With r2SCAN+rVV10, we obtain for Cl solute at the Cu(111)∥BLG coincidence-lattice interface (one solute atom per 0.66 nm², matched at 12:13 surface cells, rotated by 16.1°, graphene strained by -1.5% and -1.5%) (remark: not checked against measurements; an idealized interface, with no sites tried inside the graphene) a free-surface segregation energy from a substitutional site in bulk Cu (negative if bound) (solute on the graphene fracture surface) of -1.09 eV.